Task: estimate the DFT-PBEsol result for the band of the symmetric N-H stretch of hydrogen-bonded NH2 bonded to Si (mixed with the N-H stretch of weakly hydrogen-bonded NH bonded to two Si; one mode per cell) at the reacting site after the step N-H* + N-Hf(NH2)3* → (N)2Hf(NH2)2* + NH3 (earlier: HfCl4 binds at N-H and loses Cl as HCl, then NH3 replaces the grafted group's Cl with NH2, releasing HCl (three times)) on β-Si3N4(0001) with 6.0 NH2 and 6.0 NH per nm² (1.5 nm² cell) (remark: not checked against measurements; the product may have lower forms).
Answer: surface-normal component of the infrared intensity per cell 2.6 km/mol

Task: estimate the r²SCAN+rVV10 result for the band of the bend of OH bonded to Si (mixed with the Si-O stretch of OH bonded to Si; motion of the slab's own bonds; the lower in wavenumber of 2 such; 3 modes per cell) at the reacting site after the step O-HfCl3* + glycol → O-HfCl2(OCH2CH2OH)* + HCl (earlier: HfCl4 binds at O-H and loses Cl as HCl) on α-cristobalite SiO2(101) with a single-silanol density of 4.9 nm⁻² (A_cell = 1.6 nm²) (remark: not checked against measurements; the product may have lower forms).
Answer: surface-normal component of the infrared intensity per cell 200 km/mol

Q: What does rev-vdW-DF2 give for the band of the twist of SiH2 bonded to C and Ge (mixed with the rock of CH3 bonded to Si; one mode per cell) at the reacting site after the step SiH3CH3(g) → SiH2CH3* + H* (at two bonded surface atoms (bare Ge and bare Ge)) on Si(110) with adsorbed H covering the rest of the surface (A_cell = 1.3 nm²) (remark: not checked against measurements; the product may have lower forms)?
A: The surface-normal component of the infrared intensity per cell is 0.4 km/mol.

Task: estimate the r²SCAN+rVV10 result for the band of the Ru-C stretch of CH2 bonded to C and Ru (mixed with the skeletal bend at CH bonded to two C, Pt and Ru; one mode per cell) at the reacting site after the step Pt(MeCp)Me3 → C9H15Pt* + H* (Pt(MeCp)Me3 dissociates at a C-H bond of the ring's methyl) on pristine Ru(0001) slab (A_cell = 1.0 nm²) (remark: not checked against measurements; the product may have lower forms).
Answer: surface-normal component of the infrared intensity per cell 17 km/mol

Q: What does rev-vdW-DF2 give for the band of the symmetric Sn-C stretch of CH3 bonded to Sn (one mode per cell) at the reacting site before the step O-SnMe3* + H2O → O-SnMe2(OH)* + CH4 (earlier: SnMe4 binds at O-H and loses Me as CH4) on OH-terminated amorphous InGaZnO4 (6.9 OH nm⁻²) (A_cell = 1.2 nm²) (remark: not checked against measurements; one small patch, and a learned potential made the glass)?
A: The surface-normal component of the infrared intensity per cell is 2.4 km/mol.

Task: estimate the r²SCAN+rVV10 result for the band of the Zr-O stretch of OH bonded to Hf and Zr (mixed with the bend of OH bonded to Hf and Zr; one mode per cell) at the reacting site after the step O-H* + ZrCl4 → O-ZrCl3* + HCl on hydroxyl-terminated monoclinic HfO2(-111) with 2.3 terminal and 2.3 bridged OH per nm² (A_cell = 1.3 nm²) (remark: not checked against measurements; the product may have lower forms; less sure, as it couples to atoms that were held).
Answer: surface-normal component of the infrared intensity per cell 0.1 km/mol